Experimentally, MnAs (phase not stated) has a density of 6.18 g/cm³ (hexagonal). When MnAs (F-43m) is calculated with r2SCAN meta-GGA, the D_calc is 4.61 g/cm3, the E_compound − E_competing phases is 282 meV per atom, the cohesive energy per atom is 3.21 eV/atom and the total DOS at the Fermi energy is 0.35 per eV per atom.